When RuPtCuAl (space group F-43m) is calculated with HISS, the minimum optical phonon frequency ω_min at the Γ point (imaginary modes negative) is 174.3 cm⁻¹.
When InGa5As5Sb (space group P3m1) is calculated with vdW-DF3-opt1, the mean atomic volume is 25 Å³/atom.
When ordered Hf0.5Ti1.5SiC3 (space group P3m1) ((0001)-plane biaxial strain: +1.5%) is calculated with r2SCAN (remark: without LO-TO splitting), the highest optical phonon frequency at Γ is 807 cm⁻¹.
When InGa5ScP7 (space group R3m) is calculated with HSE06, the formation enthalpy is -0.5 eV per atom.
We ran vdW-DF-cx on LaCuSnS3 (space group P2_1/m) ((001)-plane biaxial strain: +1%) and found that its mean atomic volume is 23 Å³/atom.
We ran PBEsol on ordered Cd0.25Zn0.75Se0.75Te0.25 (space group P3m1) (+1.5% uniaxial deformation along [11-20]) and found that its energy relative to the unstrained structure is 0.875 meV atom⁻¹ and its stress along the uniaxial loading direction (positive for tension) is 0.802 GPa.
We ran PET-MAD-S 1.6 (machine-learned potential) on KGaSi (space group P6_3/mmc) (remark: without LO-TO splitting) and found that its highest optical phonon frequency at Γ is 367 cm⁻¹.
When CaGeF6 (space group R-3m) is calculated with r2SCAN, the theoretical density is 4.089 g/cm^3, the average nearest-neighbor distance is 1.893 Å, the a-axis lattice constant is 6.937 Å, the cell parameter along the c axis is 6.628 Å and the shortest interatomic distance involving Ca is 2.580 Å.
We ran r2SCAN on Al6AsPS4 (space group C2/m) (constrained to the Sc6AsPS4 lattice) and found that its minimum optical phonon frequency ω_min at the Γ point (imaginary modes negative) is -59.06 cm⁻¹.
We ran MACE-MPA-0 (machine-learned potential) on MgAg4Zn2Ga (space group P4/mmm) (remark: doubtful: it relaxed to a cell whose proportions differ from the given one's by over 8%) and found that its elastic stiffness constant C44 is 36.63 GPa, its Hill-averaged Poisson ratio is 0.398, its longitudinal wave velocity of the polycrystalline aggregate is 3.476 km s⁻¹, its vt (polycrystal) is 1.431 km s⁻¹ and its θD from elastic constants is 187.8 K.
When ordered ZrS0.5Se0.5Te (space group R3m) is calculated with HSE06, the theoretical direct gap Eg,dir is 1.254 eV and the hole effective mass mh* harmonically averaged over directions is 0.582 m0.
We ran r2SCAN on RbAgC2 (space group P4/mmm) and found that its minimum optical phonon frequency ω_min at the Γ point (imaginary modes negative) is 41.42 cm⁻¹.
We ran HSE06 on ScAlCO (space group R-3m) and found that its theoretical band-gap energy is 1.2 eV.
When cubic SrTiO3 (space group Pm-3m) (+1.12% shear strain between [110] and [001]) is calculated with r2SCAN, the minimum optical phonon frequency ω_min at the Γ point (imaginary modes negative) is -94.62 cm⁻¹, the ⟨ε∞⟩ is 5.639 and the long-wavelength index of refraction (isotropic average) is 2.375. As measured, unstrained SrTiO3 (Pm-3m) has an electronic permittivity of 6.2 (from n squared) and a refractive index of 2.49 (average index, visible).
We ran PBEsol0 on KBaLaWO6 (space group F-43m) and found that its theoretical direct gap Eg,dir is 4.609 eV.
We ran PBEsol on Ti4WCu3 (space group P4/mmm) and found that its mean atomic volume is 14 Å³/atom.
When Mg2CdHgZnS5 (space group Cm) is calculated with PBEsol (remark: doubtful), the hole effective mass mh* harmonically averaged over directions is 0.449 m0.
When Al5P3BiSb (space group R3m) is calculated with HSE06, the theoretical band-gap energy is 0.3 eV.
We ran LDA on RbLi2Bi (space group Fm-3m) and found that its mean atomic volume is 25 Å³/atom.
When BaLa2Fe (space group R3m) is calculated with r2SCAN, the density of states within about 0.2 eV of the Fermi energy is 0.983 states/eV per atom and the avg. Fermi velocity vF is 2.540 10⁵ m/s.
We ran PET-OMat-S (machine-learned potential) on Ti4PtCu (space group P4/mmm) and found that its Voigt–Reuss–Hill shear modulus is 52.53 GPa, its Young's modulus E in the Hill approximation is 139.4 GPa, its elastic stiffness constant C11 is 183.7 GPa, its elastic stiffness constant C12 is 113.0 GPa, its elastic stiffness constant C13 is 117.7 GPa and its elastic stiffness constant C33 is 150.3 GPa.
When KAlTe2 (space group I-42d) is calculated with PBEsol, the electron band mass is 0.23 m0.
We ran PBEsol on CuInGeTe3Se (space group P1) and found that its mean atomic volume is 28 Å³/atom.
We ran PBEsol+D3(BJ) on MgAgBr3 (space group R-3) and found that its hole effective mass mh* harmonically averaged over directions is 1.197 m0.